Within ωB97M-V//ωB97X-D3(BJ), gaseous RhCp(cod) (name: (1,5-cyclooctadiene)(cyclopentadienyl)rhodium) (remark: not checked against measurements; the ion is at best metastable) is found to have an EA (adiabatic) of -0.26 eV and a vertical detachment energy (VDE) of the anion of 0.28 eV.
Within harmonic transition-state theory on optB88-vdW//rev-vdW-DF2, Rh(C$_{2}$H$_{5}$)Cl$_{2}$(ads) → Rh(C$_{2}$H$_{4}$)Cl$_{2}$(ads) + H(ads) on the Rh(111) surface (remark: the same calculation in rev-vdW-DF2 missed its lab check on barriers) is found to have a log10 of the forward rate constant in s⁻¹ at 200 °C of 7.6, a log10 of the forward rate constant in s⁻¹ at 300 °C of 8.5, a log10 of the forward rate constant in s⁻¹ at 400 °C of 9.2 and a base-10 logarithm of the per-site reverse rate constant in s⁻¹ at 300 °C and unit coverages of 5.0.
Within HSE06 hybrid DFT, an Os-for-Si substitution in β-Si$_{3}$N$_{4}$ (P6$_{3}$/m, no. 176) (net spin 0 μB at charge 0 and 1 μB at charge -1) (remark: such values missed their lab check) is found to have an energy released on relaxing charge state 0 from the equilibrium geometry of charge state -1 to its own of 0.83 eV, a dimensionless Huang–Rhys coupling constant S for the defect relaxing in charge state 0 from its charge -1 geometry of 20, a 1D effective phonon energy ħΩ, charge 0, 0/-1 CCD of 35 meV, an energy released on relaxing charge state -1 from the equilibrium geometry of charge state 0 to its own of 0.81 eV, a dimensionless Huang–Rhys coupling constant S for the defect relaxing in charge state -1 from its charge 0 geometry of 19 and a 1D effective phonon energy ħΩ, charge -1, 0/-1 CCD of 34 meV.
An O atom (bonded to 2 Si at 1.64 Å with an angle of 143°; 5.1 Å into the amorphous SiO2 from the interface) in a stack of layer of (001)-oriented m-ZrO$_{2}$ with an amorphous SiO$_{2}$ underlayer was studied in r²SCAN ΔSCF on HSE06 geometries (remark: atoms' shifts narrowly missed their lab check; one small model of the interface; includes this model's interface dipole), where its O 1s binding energy shift with respect to the average peak position within the monoclinic ZrO$_{2}$ equals 2.24 eV.